Calculated properties

K₂ZnGe₂O₆ in C222₁, orthorhombic, In atom occupying a Zn lattice site (In_Zn), 1-in-4 replacement by MACE-MPA-0 (machine-learned potential) -> substitution energy 0.24 eV
BaSnS₃ in Pnma, orthorhombic, (001) surface, slab thickness = 21.8 Å by HSE06 -> electron affinity 3.52 eV
CaPtCuGa₂ in I4̄m2, tetragonal, (100) surface, slab thickness = 6.2 Å by HSE06 -> workfunction 3.71 eV
TiMo₃C₂N₂ in P3m1, trigonal, neutral vacancy on the Mo sublattice (V_Mo) (site 3 of 3), 32-atom simulation cell, with respect to the elemental phases by r²SCAN (remark: doubtful) -> defect formation energy 3.30 eV
Mg₆CoSn₂ in P6̄2m, hexagonal, neutral Sn antisite on the Mg site (Sn_Mg) (13-fold site), cell size N_atoms = 27 by r²SCAN -> density of states within about 0.4 eV of the Fermi energy 0.333 states/eV per atom, spin polarization around the Fermi energy 1.97 %, largest atomic spin magnetic moment 1.345 Bohr magnetons
BeCdO2 in I-42d, (110) surface, 8.2 Å film by HSE06 -> computed bandgap energy 3.11 eV
Sc₅C in R3̄m, rhombohedral, (112̄0) surface, slab thickness = 8.1 Å by GGA-PBEsol -> density of states within about 0.2 eV of the Fermi energy 1.434 states/eV per atom
Sc₃BiTe₂ in I4/mmm, tetragonal, (110) surface, slab thickness = 5.8 Å by HSEsol (remark: doubtful: it includes the strain energy of another functional's geometry) -> surface formation energy 0.40 J/m²